tetragonal Cu<sub>2</sub>GaInSe<sub>4</sub> (No. 82), biaxially strained by +2.4% in the (001) plane / r2SCAN (remark: doubtful: it includes the strain energy of another functional's geometry) / energy relative to the unstrained cell: 2.606 meV/atom
t-Te, uniaxial strain ∥ [11-20]: -0.8% / PBEsol / energy relative to the unstrained cell: 0.323 meV/atom / uniaxial stress, positive in tension: -0.276 GPa
sinoite (Si<sub>2</sub>N<sub>2</sub>O), biaxially strained by -1.6% in the (001) plane / r2SCAN / energy relative to the unstrained cell: 6.332 meV/atom / mean in-plane stress, positive in tension: -5.244 GPa
orthorhombic AlTaO<sub>4</sub> (No. 36), biaxially strained by +1.5% in the (001) plane / PBEsol / energy relative to the unstrained cell: 4.975 meV/atom / mean in-plane stress, positive in tension: 4.675 GPa
antiperovskite Na<sub>3</sub>OI, biaxially strained by +2.4% in the (001) plane / RPBE / energy relative to the unstrained cell: 3.706 meV/atom / mean in-plane stress, positive in tension: 1.080 GPa
orthorhombic Hf<sub>2</sub>Mo<sub>2</sub>CN (No. 65), +3% (010) biaxial strain, out-of-plane dimension fixed / MACE-MPA-0 (machine-learned potential) / energy relative to the unstrained cell: 41.51 meV/atom / mean in-plane stress, positive in tension: 14.62 GPa
tetragonal TaP (No. 109), uniaxial strain ∥ [100]: -1.6% / PET-OMAD-S (machine-learned potential) / energy relative to the unstrained cell: 2.821 meV/atom / uniaxial stress, positive in tension: -3.718 GPa
monoclinic AlAg (No. 12), biaxially strained by +1% in the (100) plane / EAM (force field) / energy relative to the unstrained cell: 1.582 meV/atom / mean in-plane stress, positive in tension: 1.461 GPa